First-principles data

Ti3SiC2 [P63/mmc, hexagonal], neutral silicon vacancy, μ_Si taken from the elemental phase | PBEsol on rescaled r2SCAN geometries (remark: not checked against measurements) | formation energy: 2.43 eV